| formula | space group | system | theory | remark | result |
|---|---|---|---|---|---|
| cobalt niobium silicide Co2NbSi2 | I4/mmm, no. 139 | - | PBEsol+DMFT | - | maximum PM-phase persistent d-shell moment 0.116 Bohr magnetons; maximum short-time (τ = 0) d-shell moment 1.738 Bohr magnetons; ratio of the quasiparticle effective mass to the band mass 1.262 |
| molybdenum gold selenide MoAuSe4 | P2/m, no. 10 | - | PBEsol+DMFT | - | maximum PM-phase persistent d-shell moment 0.476 Bohr magnetons; maximum short-time (τ = 0) d-shell moment 1.881 Bohr magnetons; ratio of the quasiparticle effective mass to the band mass 1.297 |
| titanium platinum germanide TiPtGe | P6_3mc, no. 186 | - | PBEsol+DMFT | - | maximum PM-phase persistent d-shell moment 0.104 Bohr magnetons; maximum short-time (τ = 0) d-shell moment 1.607 Bohr magnetons; ratio of the quasiparticle effective mass to the band mass 1.183 |
| B2 CoGa | Pm-3m | +1% biaxial strain in the (111) plane | PBEsol+DMFT | - | maximum PM-phase persistent d-shell moment 0.221 Bohr magnetons; maximum short-time (τ = 0) d-shell moment 1.377 Bohr magnetons; ratio of the quasiparticle effective mass to the band mass 1.507 |
| Mg-Ti-Sn compound Mg5TiSn2 | C222, no. 21 | at the lattice parameters of Mg5TiAl2 | PBEsol+DMFT | - | maximum PM-phase persistent d-shell moment 0.911 Bohr magnetons; maximum short-time (τ = 0) d-shell moment 1.966 Bohr magnetons; ratio of the quasiparticle effective mass to the band mass 1.538 |
| Rh-Ni-Mg-In compound Rh2Ni2Mg3In | Fmmm, no. 69 | biaxial ε∥ = -3%, (100) plane | PBEsol+DMFT | - | maximum PM-phase persistent d-shell moment 0.049 Bohr magnetons; maximum short-time (τ = 0) d-shell moment 1.002 Bohr magnetons; ratio of the quasiparticle effective mass to the band mass 1.182 |
| cesium vanadium telluride CsVTe3 | C222_1, no. 20 | at the lattice parameters of CsVSe3 | PBEsol+DMFT | - | maximum PM-phase persistent d-shell moment 0.267 Bohr magnetons; maximum short-time (τ = 0) d-shell moment 1.937 Bohr magnetons; ratio of the quasiparticle effective mass to the band mass 1.253 |
| Ru-Ni-Co compound Ru2Ni2Co | Immm, no. 71 | - | PBEsol+DMFT | - | maximum PM-phase persistent d-shell moment 0.545 Bohr magnetons; maximum short-time (τ = 0) d-shell moment 1.582 Bohr magnetons; ratio of the quasiparticle effective mass to the band mass 1.597 |
| VSn2S2Se4 | P3m1, no. 156 | at the lattice parameters of TaSn2S2Se4 | PBEsol+DMFT | - | maximum PM-phase persistent d-shell moment 1.371 Bohr magnetons; maximum short-time (τ = 0) d-shell moment 2.102 Bohr magnetons; ratio of the quasiparticle effective mass to the band mass 2.257 |
| potassium manganese sulfide KMnS2 | I-4m2, no. 119 | - | PBEsol+DMFT | not the ground state | maximum PM-phase persistent d-shell moment 3.503 Bohr magnetons; maximum short-time (τ = 0) d-shell moment 3.724 Bohr magnetons |
| Co4Al3Si | P4/mmm | - | PBEsol+DMFT | - | maximum PM-phase persistent d-shell moment 0.253 Bohr magnetons; maximum short-time (τ = 0) d-shell moment 1.324 Bohr magnetons; ratio of the quasiparticle effective mass to the band mass 1.504 |
| zirconium vanadium niobium nitride Zr3V2NbN6 | P3m1, no. 156 | - | PBEsol+DMFT | - | maximum PM-phase persistent d-shell moment 1.930 Bohr magnetons; maximum short-time (τ = 0) d-shell moment 2.423 Bohr magnetons |
| AlB2-type TiB2 | P6/mmm | - | PBEsol+DMFT | - | maximum PM-phase persistent d-shell moment 0.000 Bohr magnetons; maximum short-time (τ = 0) d-shell moment 1.553 Bohr magnetons; ratio of the quasiparticle effective mass to the band mass 1.085 |
| hexagonal MnCoGe | - | - | PBEsol+DMFT | - | maximum PM-phase persistent d-shell moment 3.137 Bohr magnetons; maximum short-time (τ = 0) d-shell moment 3.379 Bohr magnetons |
| tantalum molybdenum silicide Ta2MoSi2 | P4/mbm, no. 127 | - | PBEsol+DMFT | - | maximum PM-phase persistent d-shell moment 0.153 Bohr magnetons; maximum short-time (τ = 0) d-shell moment 1.737 Bohr magnetons; ratio of the quasiparticle effective mass to the band mass 1.066 |
| Cr-Ir compound CrIr3 | Pm-3m, no. 221 | +1.5% (110) biaxial strain, out-of-plane dimension fixed | PBEsol+DMFT | - | maximum PM-phase persistent d-shell moment 1.207 Bohr magnetons; maximum short-time (τ = 0) d-shell moment 2.374 Bohr magnetons; ratio of the quasiparticle effective mass to the band mass 1.896 |